According to DFT (PBEsol), Y2TiPd6 [P6/mmm] (remark: doubtful) has a net magnetic moment of 0.09 μB/atom.

According to hybrid DFT (HSE06), Cr2Al [P-3m1] (spins up-up-down) has a net magnetic moment of 0.00 μB/atom.